DFT results

tetragonal P42/nmc HfO₂ with Na substituting 6.25% of the cation sites and charge-compensating vacancies on 4.69% of the O sites, stress-free, one quasi-random Hf30Na2O61 cell by PBEsol (remark: the same calculation in r2SCAN+rVV10 missed its lab check; the tetragonal cell is distorted, and is tetragonal only on average) -> mean static k value at fixed strain 27.3, lowest eigenvalue of the clamped static dielectric tensor 23.8, ε2^S (static, ε1^S ≤ ε2^S ≤ ε3^S, principal values) 25.0, largest principal static dielectric constant at fixed strain 33.0
gas-phase insertion TaH3Cp2 + SiHCl → TaH2(SiH2Cl)Cp2 by transition-state theory with Eckart tunneling on PBE0-D3(BJ)//ωB97X-D3(BJ) (remark: the same calculation in ωB97M-V missed its lab check on rates; in ωB97M-V at 300 °C it's limited by collisions, so only an upper bound; overstated, as the saddle lies below the reactants; may be far slower at low pressure) -> log10(k∞/cm³ molecule⁻¹ s⁻¹) at 100 °C -9.5, log10(k∞/cm³ molecule⁻¹ s⁻¹) at 200 °C -9.5, log10(k∞/cm³ molecule⁻¹ s⁻¹) at 300 °C -9.4, log10(k∞/cm³ molecule⁻¹ s⁻¹) at 400 °C -9.4